Computed values

- GaZnNi$_{20}$V$_{6}$ in #11: hybrid DFT (HSE06) theoretical band gap E$_{g}$ 0.00 eV
- Be$_{2}$Ni$_{3}$ in #123: DFT (r2SCAN) (remark: the magnetic order is undecided) site magnetic moment (max.) 0.84 μ_B, saturation magnetisation μ_0M_s 0.17 T, abs((N_↑ − N_↓)/(N_↑ + N_↓)) at E$_{F}$ 35 %, energy advantage of parallel spin alignment over the best alternative arrangement 0.0 meV per magnetic atom
- Al$_{6}$Co$_{17}$Ta$_{2}$Ti$_{6}$Si in #225: DFT (r2SCAN) site magnetic moment (max.) 1.89 μ_B, saturation magnetisation μ_0M_s 0.39 T, abs((N_↑ − N_↓)/(N_↑ + N_↓)) at E$_{F}$ 74 %, energy advantage of parallel spin alignment over the best alternative arrangement 9 meV per magnetic atom
- Mo$_{5}$N$_{6}$ in #193, neutral vacant nitrogen site, N-rich conditions: DFT (r2SCAN) defect formation energy 1.48 eV
- Sr$_{3}$Si$_{2}$As$_{4}$ in #15: derived from HSE06, and from the study of doping limits (r²SCAN+rVV10, against HSE06's band edges) energy difference between the n-type and p-type doping limits 2.42 eV
- NiAlO2 in C2/m, (10-1) surface: DFT (r2SCAN) surface energy γ 1.10 J/m²
- FeLi$_{2}$O$_{4}$ in #227, start: r²SCAN: spin-polarised G0W0 from r²SCAN E(lowest empty d) − E$_{CBM}$ (G0W0, r2SCAN starting point) 0.00 eV
- AlMnCo$_{2}$ in #225: DFT (r2SCAN) compression modulus 198 GPa
- IrOsNbMg(331) surface in #216: DFT (r2SCAN) surface energy γ 2.87 J/m²
- HfMnO$_{3}$(11$\bar{2}$6) surface in #161: r²SCAN+U surface energy γ 1.57 J/m²
- LaBN$_{2}$ in #167: DFT (r2SCAN) shear elastic modulus 55 GPa, modulus of elasticity in tension 147 GPa
- Zr$_{4}$CN$_{3}$ in #221: DFT (r2SCAN) shear elastic modulus 172 GPa, modulus of elasticity in tension 421 GPa
- Mg4Se3S in Pm-3m: G0W0 from r²SCAN (with r²SCAN's spin-orbit coupling added) theoretical min. direct gap (G0W0, incl. SOC) 3.63 eV, theoretical G0W0+SOC direct–fundamental gap difference 0.00 eV
- ZrReSi in P-62m: DFT (r2SCAN) total magnetic moment per atom 0.00 μ_B/atom
- Al$_{3}$CdLiSi$_{3}$O$_{12}$(0001) surface in #147, on: cation: DFT (r2SCAN) E$_{ad}$ of H$_{2}$O on a metal(loid) cation -1.03 eV, E$_{ad}$ of NH$_{3}$ on a metal(loid) cation -1.27 eV, adsorption energy difference (H$_{2}$O minus NH$_{3}$) at a metal or metalloid cation site 0.24 eV
- Ir3OsSb3Te2S3 in R3, neutral S vacancy: r²SCAN+rVV10 net magnetic moment of the vacancy supercell relative to the pristine supercell 0.00 μ_B
- Al$_{2}$Ir in #139: DFT (r2SCAN) total magnetic moment per atom 0.00 μ_B/atom
- Re$_{3}$TaSc$_{2}$(11$\bar{2}$0) surface in #166: DFT (r2SCAN) surface energy γ 2.75 J/m²
- GaMgLiO$_{3}$ in #36: r²SCAN+rVV10, averaged at 300 K direction-averaged hole mass 2.26 m0
- Ta$_{2}$VO$_{15}$As$_{3}$ in #13: hybrid DFT (HSE06) theoretical band gap including spin-orbit coupling 3.56 eV
- WC-type TaN: DFT (r2SCAN) E$_{form}$ -1.34 eV/atom; vs experiment: TaN (hexagonal): formation enthalpy -251 kJ/mol (298 K)
- orthorhombic KSCN(100) surface: DFT (r2SCAN) surface energy γ 0.18 J/m²
- Zn$_{2}$Si$_{5}$O$_{12}$ in #5: DFT (r2SCAN) crystallographic density D$_{x}$ 3.06 g/cm3, energy relative to the most stable decomposition products 52 meV per atom, energy of cohesion 5.87 eV/atom
- HoLiS$_{2}$ in #166, chlorine replacing sulfur: a hydrogen-like model (on r²SCAN's band mass) (remark: a hydrogen-like estimate; 4f levels left out) min(E$_{T}$ − E$_{V}$, E$_{C}$ − E$_{T}$) for the deepest defect level in HSE06 0.02 eV, HSE06 donor transition level of the dopant below the conduction-band minimum 0.02 eV
- ReW$_{5}$MnLa$_{3}$O$_{24}$ in #1: DFT (r2SCAN) (remark: the magnetic order is undecided) site magnetic moment (max.) 4.24 μ_B, saturation magnetisation μ_0M_s 0.12 T, energy advantage of parallel spin alignment over the best alternative arrangement -1 meV per magnetic atom
- ordered CaGe$_{0.75}$Si$_{0.25}$B$_{2}$O$_{6}$ in #2: DFT (r2SCAN) atomic volume 9.9 Å³ per atom
- La$_{3}$TlO$_{6}$ in #148: DFT (r2SCAN) electron self-trapping energy 0.88 eV, self-trapped electron level depth 2.08 eV, self-trapping energy E$_{ST}$ of an electron polaron on a metal or metalloid atom 0.88 eV
- Li4BiTa2SbO12 in Pc: r²SCAN+rVV10 atomic volume 10.6 Å³ per atom
- Sc$_{5}$AsSe$_{4}$ in #71: DFT (r2SCAN) compression modulus 88 GPa
- La$_{3}$AsSe$_{3}$ in #161: r²SCAN+rVV10 total magnetic moment per atom 0.00 μ_B/atom
- Cs2Hf2CP2 in I4/mmm: r²SCAN+rVV10 crystallographic density D$_{x}$ 6.46 g/cm3, energy relative to the most stable decomposition products 162 meV per atom, energy of cohesion 5.03 eV/atom, N(E$_{F}$) 0.04 per eV per atom
- Al$_{16}$Mg$_{13}$(100) surface in #217: DFT (r2SCAN) vacuum work function 4.07 eV